Simulation summary

At the PET-MAD-S 1.6 (machine-learned potential) level, tetragonal CsRbTeCl4Br2 [No. 119] shows a Cs2TeCl4Br2–Rb2TeCl4Br2 mixing energy (I4/mmm endmembers as reference) of 1.333 meV/atom.